DFT results

[vdW-DF-C09] Au3Cd (Pm-3m), at 12 GPa: DOS within ~0.2 eV of E_F = 0.284 states/eV per atom